DFT results

Cu on the Co site at the Σ11 (113)[1-10] symmetric tilt grain boundary in fluorite CoSi<sub>2</sub>, 1 solute atom per 0.94 nm² by DFT-r2SCAN (remark: not checked against measurements) -> E<sub>seg</sub>,min (from a substitutional site in bulk CoSi<sub>2</sub>, negative if bound) -0.01 eV